According to HSE06, Sr3As2P in P-62m has a computed bandgap energy of 0.7 eV.